Computed values

1. m-phase ZrO$_2$ (P21/c) containing aluminum at 9.38% and vanadium at 9.38% of all cations, relaxed lattice parameters and positions (zero stress), one Zr$_{26}$Al$_3$V$_3$O$_{64}$ SQS, no configurational averaging: HSE06 (remark: not checked against measurements) short lattice constant of the pseudocubic cell 5.076 angstrom, intermediate edge length of the pseudocubic cell 5.096 angstrom, long-axis lattice parameter of the pseudocubic cell 5.361 angstrom
2. polar Pca2₁ HfO$_2$ containing Ca on 3.12% of cation sites together with compensating O-site vacancies on 1.56% of O sites, in-plane cell vectors of the polar phase's (001) plane scaled by +3% biaxial strain, own orientation of lowest energy, one special quasi-random Hf$_{31}$CaO$_{63}$ cell: PBEsol (remark: not checked against measurements) short lattice constant of the pseudocubic cell 4.935 angstrom, intermediate edge length of the pseudocubic cell 5.172 angstrom, long-axis lattice parameter of the pseudocubic cell 5.389 angstrom
3. antipolar Pbca ZrO$_2$ co-doped with 6.25% Y and 3.12% Ti on the cation sublattice and charge-compensated by 1.56% vacancies on the O sublattice, relaxed lattice parameters and positions (zero stress), one Zr$_{29}$Y$_2$TiO$_{63}$ SQS, no configurational averaging: LDA (remark: not checked against measurements) short lattice constant of the pseudocubic cell 5.010 angstrom, intermediate edge length of the pseudocubic cell 5.031 angstrom, long-axis lattice parameter of the pseudocubic cell 5.215 angstrom
4. HfO$_2$ in the centrosymmetric, antipolar orthorhombic Pbca structure, epitaxially strained to the (101) plane of the polar phase at -3% biaxial strain, in its own lowest-energy orientation: r²SCAN (remark: not checked against measurements) short lattice constant of the pseudocubic cell 4.879 angstrom, intermediate edge length of the pseudocubic cell 5.048 angstrom, long-axis lattice parameter of the pseudocubic cell 5.224 angstrom